At the r2SCAN level, LaRuOsSi2 (I-4m2) shows a volume of 17.9 Å³/atom.
At the MACE-MPA-0 (machine-learned potential) level, ordered Sn0.5Si0.5C (R3m) (remark: doubtful: it includes the strain energy of another functional's geometry) shows a formation energy of 0.76 eV/atom.
According to LDA, CTe2 (Cmce) (at 0.5 GPa) has a bulk modulus of 11 GPa.
At the PET-OMat-S (machine-learned potential) level, Mn5Fe2Pt3 (P4/mmm) (remark: doubtful: it relaxed to a cell whose proportions differ from the given one's by over 8%) shows a volume of 13.6 Å³/atom.
At the r2SCAN level, AgScS2O8 (C2/m) (remark: doubtful) shows a hole mass (harmonic mean over directions) of 2.960 m_e.
According to r²SCAN+rVV10, MgCdHg4Se2Te4 (C2) has a formation energy of -0.35 eV/atom.
At the mBEEF level, LaAu2ZnGe (P4/nmm) (remark: doubtful: it includes the strain energy of another functional's geometry) shows a formation energy of -0.75 eV/atom.
According to PBEsol, Rh3Ni3Ag2Al8 (P4/mmm) has an elastic constant C33 of 176.9 GPa, an elastic constant C44 of 99.60 GPa, a Poisson's ratio (Hill average) of 0.342, a longitudinal speed of sound in a polycrystal of 5.832 km/s, a transverse speed of sound in a polycrystal of 2.855 km/s and an elastic Debye temperature of 402.6 K.
At the HSE06 level, cubic KTaO3 (+0.5% biaxial strain in the (110) plane) shows a calculated band gap of 3.47 eV. In experiments on KTaO3 (Pm-3m), the band gap is 3.6 eV (n-type).
According to PET-MAD-S 1.6 (machine-learned potential), Ti4GeC2P (P-6m2) (-1% uniaxial strain along [11-20]) has an energy relative to the unstrained cell of 0.905 meV/atom and a uniaxial stress, positive in tension of -2.218 GPa.
According to PBEsol, Fe2Pd3 (Cmcm) (spins parallel) has a net magnetic moment of 1.37 μB/atom.
At the PET-OMat-S (machine-learned potential) level, Sc2Ru3Co (R-3m) (-1% uniaxial strain along [0001]) shows an energy relative to the unstrained cell of 1.081 meV/atom and a uniaxial stress, positive in tension of -2.206 GPa.
At the PBEsol level, Si2CGe (Cm) (+1.5% biaxial strain in the (001) plane) shows a density of states within about 0.4 eV of the Fermi level of 0.129 states/eV per atom, an energy relative to the unstrained cell of 4.286 meV/atom and a mean in-plane stress, positive in tension of 3.153 GPa.
According to PET-MAD-S 1.6 (machine-learned potential), Cu2B2S3Se (Pc) (-3% uniaxial strain along [100]) has a volume of 14.5 Å³/atom.
At the LDA level, K2NbVS4 (P-6m2) (remark: doubtful: the gap is so narrow that the bands may be inverted) shows a hole mass (harmonic mean over directions) of 0.615 m_e.
According to r²SCAN+rVV10, Re2Ag (Fmmm) has a density of states within about 0.2 eV of the Fermi level of 0.587 states/eV per atom and a mean Fermi velocity of 6.928 10⁵ m/s.
According to rSCAN, La4TiZrO10 (Amm2) (remark: doubtful) has a mean electron effective mass of 3.88 m_e.
According to r2SCAN, Ru2Al3 (I4/mmm) (at 7.5 GPa) has a volume of 13.0 Å³/atom.
At the r2SCAN level, Re4Fe2PtNi3 (P4mm) shows a net magnetic moment of 0.49 μB/atom.
According to PBEsol, TaPd (Pm-3m) (remark: without LO-TO splitting) has a highest zone-center phonon frequency of 94 cm-1.
According to HISS, CoPtCu6 (P-6m2) has a volume of 12.6 Å³/atom.
According to LDA, MnWP2 (P63/mmc) has a lowest optical phonon at the zone centre (negative if imaginary) of 108.5 cm⁻¹.
According to mBEEF, antiperovskite Ba3SnO (+3.6% biaxial strain in the (110) plane) has an energy relative to the unstrained cell of 19.01 meV/atom and a mean in-plane stress, positive in tension of 2.638 GPa.
According to optB88-vdW, Nb4LiAlC2 (P-6m2) has a density of states within about 0.2 eV of the Fermi level of 0.574 states/eV per atom.